Simulation summary

Bi₂GaScO₆ (space group R3), +1.6% uniaxial strain along [11-20] by CHGNet 0.3.0 (machine-learned potential) -> energy difference ΔE with respect to the unstrained lattice 0.909 meV atom⁻¹, uniaxial stress σ (positive in tension) 1.397 GPa
In₂Sc₅N₇ (space group I4/mmm), -1% biaxial strain in the (110) plane by r2SCAN -> theoretical band gap 0.6 eV
Ga₂Sc₂YN₅ (space group Imm2), -1.6% uniaxial strain along [001] by r2SCAN -> largest Y–ligand distance in the first coordination shell 2.365 Å, mean transverse strain ε_trans 0.368 %
Na2InSn (space group F-43m) by PBEsol -> formation enthalpy -0.1 eV atom⁻¹
YAl₂N₃ (space group Immm) by PBE -> conduction-band effective mass 0.39 m_e
ScTeCl, sheet, +3% biaxial strain in its plane by PBE (remark: without LO-TO splitting) -> highest-frequency Γ mode without LO–TO splitting 271 cm⁻¹
AlCuRuNb (space group Pmmm), +2.4% biaxial strain in the (001) plane by r2SCAN -> DOS within ~0.2 eV of EF 0.475 states/eV per atom, Fermi-surface average of vF 5.224 10⁵ m/s, energy difference ΔE with respect to the unstrained lattice 20.65 meV atom⁻¹, ⟨σ∥⟩ (tension positive) 9.204 GPa
Ce3ZrO8 (space group P4/mmm) by SevenNet-l3i5 (machine-learned potential) -> lowest optical phonon frequency at Γ (imaginary shown as negative) 50.12 cm⁻¹
GeSiO₄ (space group P321), P321 order with 25% unlike pairs by rigid-ion Morse (force field) (remark: doubtful) -> energy relative to the ordered P63 structure 12.71 meV atom⁻¹
Sn₃CuHf₅ (space group P6₃/mcm) by PBEsol -> cell volume per atom 20 Å³/atom
CrP (space group Fm3̄m) by r2SCAN -> DOS within ~0.2 eV of EF 0.342 states/eV per atom, Fermi-surface average of vF 6.168 10⁵ m/s, spin polarisation near the Fermi level 70.29 %, largest local spin magnetic moment μ_spin 2.890 Bohr magnetons
NbZrGe₄ (space group F222) by r²SCAN+rVV10 -> DOS within ~0.2 eV of EF 0.304 states/eV per atom
Na4RuIrO6 (space group C2) by MACE-MPA-0 (machine-learned potential) -> Hill-averaged shear modulus GH 45.03 GPa, VRH-averaged elastic modulus E 115.4 GPa
TiIr2PtSi4 (space group Pm), -2% uniaxial strain along [010] by PET-OMat-S (machine-learned potential) -> cell volume per atom 15 Å³/atom
MoWS₄, two-dimensional (2D) nanosheet, -0.75% uniaxial strain in its plane, at right angles to a shortest lattice vector by GFN1-xTB (tight binding) -> energy difference ΔE with respect to the unstrained lattice 0.508 meV atom⁻¹, uniaxial stress (tension positive) -0.729 N/m
PtFeSi₄ (space group R3̄m) by PBEsol -> DOS within ~0.2 eV of EF 0.414 states/eV per atom